Simulation summary

pristine Mo(110), surface Mo atom (bonded to 10 Mo, and to O and C of the adsorbate; 0.1 Å above the adsorbate-free surface's top heavy atom) beside the adsorbed product of the step Cu(acac)2 → Cu(acac)* + acac*, coverage 0.89 per nm² by r2SCAN ΔSCF on r2SCAN+rVV10 geometries (remark: its lab check passed, but had no case like this; the product may have lower forms) -> Mo 3d5/2 core-level binding energy (CLBE, Fermi-level reference, aligned to one measured peak) 227.90 eV, XPS chemical shift of Mo 3d5/2 from the substrate component 0.00 eV, initial-state contribution to the substrate-referenced molybdenum 3d5/2 binding-energy shift 0.11 eV, final-state contribution to the Mo 3d5/2 core-level shift relative to the substrate peak -0.11 eV